Calculated properties

Q: What does rev-vdW-DF2 give for the bond-breaking step (CH3)3CNH2* → CH3C(CH2)(CH3)NH2* + H* on fluorine-precovered rhodium (111), 9.9 F nm⁻² (1.01 nm² cell) (remark: this method missed its lab check on clean surfaces' barriers)?
A: The activation barrier relative to the adsorbed reactant is 0.58 eV and the difference in gas-referenced transition-state energy between the covered and clean surfaces (covered − clean) is -1.01 eV.

Q: What does r²SCAN+rVV10//rev-vdW-DF2 give for the reaction IrCl(CO)3* → Ir(CO)3* + Cl* on Ir(111) precovered with 3.9 C2H5 per nm² (1.03 nm² cell) (remark: the same calculation in rev-vdW-DF2 missed its lab check on clean surfaces' barriers; the layer rearranges into a higher form than its reference, and a lower one may exist; an adsorbed state may be short-lived; it may split as it lands; the saddle has no imaginary mode on a rigid slab)?
A: The activation barrier relative to the adsorbed reactant is 0.38 eV.